DFT results

crystal; space group; case; theory; remark; result
beta-SnS; -; +0.8% uniaxial strain along [001]; rev-vdW-DF2; -; "energy relative to the unstrained structure 0.286 meV per atom; uniaxial stress (tension positive) 0.512 GPa"
RuCoSi2; P21; +2.4% shear strain between [010] and [100]; PET-OMat-S (machine-learned potential); -; "energy relative to the unstrained structure 2.366 meV per atom; shear component of the stress tensor 2.593 GPa"
Co4Cu3Al7; P3m1; -0.8% uniaxial strain along [11-20]; MACE-MPA-0 (machine-learned potential); -; "energy relative to the unstrained structure 0.322 meV per atom; uniaxial stress (tension positive) -1.012 GPa"
Ti2PtNiSi4; Pm; -0.8% biaxial strain in the (001) plane; MACE-MPA-0 (machine-learned potential); -; "energy relative to the unstrained structure 0.556 meV per atom; half-trace of the in-plane stress tensor (compression negative) -0.752 GPa"
C; -; sheet, +0.8% biaxial strain in its plane; PET-OMat-S (machine-learned potential); -; "energy relative to the unstrained structure 4.235 meV per atom; mean in-plane stress (σxx + σyy)/2 (negative in compression) 3.166 N/m"
Na4TiP2O9; Cmme; +2.25% shear strain between [010] and [100]; r2SCAN; -; "energy relative to the unstrained structure 0.069 meV per atom; shear component of the stress tensor 0.212 GPa"
Ba2TiSnO6; Amm2; +0.8% uniaxial strain along [100]; rigid-ion Morse (force field); doubtful; "energy relative to the unstrained structure 0.473 meV per atom; uniaxial stress (tension positive) 1.385 GPa"
Si3Ge2Sn; Imm2; +2.4% biaxial strain in the (001) plane, other dimensions held; r2SCAN; -; "energy relative to the unstrained structure 13.73 meV per atom; half-trace of the in-plane stress tensor (compression negative) 3.867 GPa"
ordered BiTe0.5Se0.5; P3m1; -1% biaxial strain in the (0001) plane; PET-OMat-S+D3(BJ) (machine-learned potential); -; "energy relative to the unstrained structure 0.985 meV per atom; half-trace of the in-plane stress tensor (compression negative) -0.486 GPa"
ordered InP0.6As0.4; R3m; -2.4% biaxial strain in the (0001) plane; GFN1-xTB (tight binding); -; "energy relative to the unstrained structure 10.29 meV per atom; half-trace of the in-plane stress tensor (compression negative) -2.571 GPa"
Sn5Si7; P3m1; +1.6% biaxial strain in the (10-10) plane; LDA; -; "energy relative to the unstrained structure 5.125 meV per atom; half-trace of the in-plane stress tensor (compression negative) 2.007 GPa"
rhombohedral LaGaO3; R-3c; +1.5% uniaxial strain along [0001], other dimensions held; PET-OMat-S (machine-learned potential); -; "energy relative to the unstrained structure 2.338 meV per atom; uniaxial stress (tension positive) 3.993 GPa"
Ge4P2BrCl; -; two-dimensional structure, +3% uniaxial strain in its plane, at right angles to a shortest lattice vector; PBEsol; -; "energy relative to the unstrained structure 1.877 meV per atom; uniaxial stress as force per unit width (positive for tension) 1.099 N/m"
CoPd3Si4; Pm; -2.4% biaxial strain in the (001) plane; PET-MAD-S 1.6 (machine-learned potential); -; "energy relative to the unstrained structure 12.79 meV per atom; half-trace of the in-plane stress tensor (compression negative) -6.238 GPa"
Cd3STe2; Cm; +2.4% biaxial strain in the (001) plane; PET-OMAD-S (machine-learned potential); -; "energy relative to the unstrained structure 7.610 meV per atom; half-trace of the in-plane stress tensor (compression negative) 1.647 GPa"
ZnInAlO4; Imma; -4.5% uniaxial strain along [010]; PBEsol; -; "energy relative to the unstrained structure 14.73 meV per atom; uniaxial stress (tension positive) -9.497 GPa"
orthorhombic NiGe; -; +3.38% shear strain between [001] and [010]; PBE; -; "energy relative to the unstrained structure 3.608 meV per atom; shear component of the stress tensor 2.408 GPa"
WSSe; -; two-dimensional structure, -1.5% biaxial strain in its plane; Stillinger-Weber (force field); -; "energy relative to the unstrained structure 6.515 meV per atom; mean in-plane stress (σxx + σyy)/2 (negative in compression) -2.417 N/m"
YScGaN3; Cm; +4.5% biaxial strain in the (001) plane; PBEsol; -; "energy relative to the unstrained structure 44.82 meV per atom; half-trace of the in-plane stress tensor (compression negative) 12.29 GPa"
TiNbMoSi6; P2; +1.2% biaxial strain in the (001) plane; PET-OMAD-S (machine-learned potential); -; "energy relative to the unstrained structure 4.669 meV per atom; half-trace of the in-plane stress tensor (compression negative) 4.436 GPa"
AgCu; P4/mmm; +1.5% uniaxial strain along [001]; LDA; doubtful: the k-mesh, or the interpolation on it, may be too coarse; "energy relative to the unstrained structure 0.825 meV per atom; uniaxial stress (tension positive) 1.200 GPa"
Mg4As2O9; P-3c1; -3.6% biaxial strain in the (0001) plane; PET-OMAD-S (machine-learned potential); -; "energy relative to the unstrained structure 31.31 meV per atom; half-trace of the in-plane stress tensor (compression negative) -14.58 GPa"
Ba2YNbO6; Fm-3m; -4.5% uniaxial strain along [111]; MACE-MPA-0 (machine-learned potential); -; "energy relative to the unstrained structure 17.23 meV per atom; uniaxial stress (tension positive) -8.031 GPa"
TaW; Cmmm; +2.4% biaxial strain in the (001) plane; PET-OMat-S (machine-learned potential); -; "energy relative to the unstrained structure 17.20 meV per atom; half-trace of the in-plane stress tensor (compression negative) 6.710 GPa"
BiYO2Te; I4mm; +2.4% uniaxial strain along [100]; PBE+D3(BJ); -; "energy relative to the unstrained structure 4.558 meV per atom; uniaxial stress (tension positive) 3.215 GPa"
Pb2GeSiO8; Cmm2; +1% biaxial strain in the (010) plane; PET-MAD-S 1.6 (machine-learned potential); -; "energy relative to the unstrained structure 3.333 meV per atom; half-trace of the in-plane stress tensor (compression negative) 4.789 GPa"
MgO; Fm-3m; +2.4% biaxial strain in the (001) plane, other dimensions held; PBE; -; "energy relative to the unstrained structure 10.96 meV per atom; half-trace of the in-plane stress tensor (compression negative) 7.514 GPa"
ordered Mg0.5Zn0.5O; P3m1; +1% biaxial strain in the (0001) plane; LAK; -; "energy relative to the unstrained structure 1.698 meV per atom; half-trace of the in-plane stress tensor (compression negative) 2.321 GPa"
Si2GeO6; C222; -1.6% biaxial strain in the (001) plane; rigid-ion Morse (force field); -; "energy relative to the unstrained structure 3.157 meV per atom; half-trace of the in-plane stress tensor (compression negative) -2.133 GPa"
cassiterite (SnO2); -; +3.6% biaxial strain in the (001) plane, other dimensions held; PBEsol; -; "energy relative to the unstrained structure 32.22 meV per atom; half-trace of the in-plane stress tensor (compression negative) 11.02 GPa"
GeSc2SeTe3; Imm2; -3% uniaxial strain along [010]; LDA; doubtful; energy relative to the unstrained structure 13.30 meV per atom
TaHf2NbGe4; Pmmm; -1.2% biaxial strain in the (001) plane; PET-MAD-S 1.6 (machine-learned potential); -; "energy relative to the unstrained structure 3.788 meV per atom; half-trace of the in-plane stress tensor (compression negative) -2.779 GPa"